| compound | system | method | remark | result |
|---|---|---|---|---|
| free pair of neutral copper and rhodium atoms | unrestricted formalism, lowest electronic state obtained | scalar-relativistic r2SCAN | - | Nα − Nβ at R = 1.4 Å 0.00; Nα − Nβ at R = 1.5 Å 0.00; Nα − Nβ at R = 1.6 Å 0.00; Nα − Nβ at R = 1.8 Å 2; Nα − Nβ at R = 2 Å 2; Nα − Nβ at R = 2.2 Å 2 |
| free pair of neutral hydrogen and calcium atoms | unrestricted formalism, lowest electronic state obtained | scalar-relativistic MP2 | unlike r2SCAN's | Nα − Nβ at R = 0.125 Å 1 |
| free pair of neutral vanadium and lead atoms | unrestricted formalism, lowest electronic state obtained | scalar-relativistic Hartree-Fock | unlike r2SCAN's | Nα − Nβ at R = 0.6 Å 3; Nα − Nβ at R = 1.2 Å 7; Nα − Nβ at R = 1.3 Å 7; Nα − Nβ at R = 1.4 Å 7; Nα − Nβ at R = 2.2 Å 1; Nα − Nβ at R = 2.4 Å 1 |
| free pair of neutral aluminum and cesium atoms | unrestricted formalism, lowest electronic state obtained | scalar-relativistic r2SCAN | - | Nα − Nβ at R = 0.25 Å 2; Nα − Nβ at R = 0.3 Å 2; Nα − Nβ at R = 0.35 Å 2; Nα − Nβ at R = 0.4 Å 2; Nα − Nβ at R = 0.45 Å 2; Nα − Nβ at R = 0.5 Å 4 |